DFT results

r2SCAN gives Fe₂CoAl₂B₂ (space group Cmmm, No. 65) a magnetic moment per atom of 0.0 μB per atom.